Simulation summary

2H-WSe2 in P63/mmc, N on Se's site next to O on Se's site, 2H polytype, at the measured lattice, charge -1, C3v symmetry by HSE → mean distance from N to 3 W neighbours (for the defect's N) 2.011 Å, mean distance from O to 3 W neighbours (for the defect's O) 2.077 Å